Q: What does HSE06 give for an O vacancy near the interface of amorphous Al2O3 on cubic bixbyite In2O3(001) (4.7 Å into the bixbyite In2O3 from interface 1, at a site bonded to 4 In) (remark: one site in one model; this method missed its lab check)?
A: The Fermi-contact term A_iso for In-115, atom of highest spin density, q = +1 is 781.1 MHz.

Q: What does HSE06 give for V_O with 2 added H near the a-SiO2/a-InGaZnO4 interface (0.8 angstroms inside the InGaZnO4 (amorphous) from interface 1) (remark: one site in one model; the passivant doesn't stay bonded at the defect; this method missed its lab check)?
A: The Fermi-contact term A_iso for In-115, atom of highest spin density, q = +3 is 7541.8 MHz.

Task: estimate the HSE06 result for O vacancy with added H near the amorphous HfO2/amorphous InGaZnO4 interface (1.0 angstroms inside the InGaZnO4 (amorphous) from interface 1) (remark: one site in one model; this method missed its lab check).
Answer: Fermi-contact term A_iso for In-115, atom of highest spin density, q = 0 6782.5 MHz